Calculated properties

r2SCAN on HSE06 geometries gives Na at the Al position (Na_Al) in w-aluminium nitride (charge 0, spin 1, about Cs symmetry, nucleus: Na with 4 N at 2.15 to 2.21 Å, part of the defect, 2.21 Å from the atom with the most spin) (remark: the isotropic part lacks core polarization) an isotropic part of the sodium-23 hyperfine tensor of -16.7 MHz and a ²³Na axial hyperfine parameter b (with A∥ = a + 2b) of -6.32 MHz.

DD-PBE0 on HSE06 geometries predicts that substitutional Na (Na_C) in carbon [Fd3̄m, No. 227] (charge -2, spin 1/2, about C3v symmetry, nucleus: Na with 12 C at 1.86 to 2.57 Å, part of the defect, 1.86 Å from the atom with the most spin) (remark: the isotropic part lacks core polarization) has an isotropic part of the sodium-23 hyperfine tensor of -16.7 MHz and a ²³Na axial hyperfine parameter b (with A∥ = a + 2b) of 38.1 MHz.

HSE06 gives a N–Na defect pair (N_O–Na_Mg) in rock-salt magnesia (charge +1, spin 1/2, about Cs symmetry, nucleus: Na with 5 O at 2.20 to 2.23 Å and 1 N at 2.70 Å, part of the defect, 2.7 Å from the atom with the most spin) (remark: this charge is never the stable one; the isotropic part lacks core polarization) an isotropic part of the sodium-23 hyperfine tensor of -0.96 MHz and a ²³Na axial hyperfine parameter b (with A∥ = a + 2b) of 0.62 MHz.